| formula | case | functional | remark | average M–(μ_3-NH) bond length at the P+ surface [angstrom] | mean Bader charge on NH bonded to 3 cations at the positive polar face [e] | avg. O bond length (O CN = 3, positive polar face) [angstrom] | mean Bader charge q_B of μ_3-O at the surface on the positive side of the polarization [e] | avg. O bond length (O CN = 4, positive polar face) [angstrom] | mean Bader charge q_B of μ_4-O at the surface on the positive side of the polarization [e] |
|---|---|---|---|---|---|---|---|---|---|
| unsupported r-HfO2(111) film (R3, 5 cation layers) | indexed on a 5.1 × 5.1 × 5.1 Å cell, with 2 × (O replaced by NH) on each face per 44 Å² cell, faces named by its polarization as cut | r²SCAN+rVV10 | not checked against measurements; the film left that phase as it relaxed, and what it became depends on the search | 2.31 | -1.24 | 2.18 | -1.35 | 2.19 | -1.34 |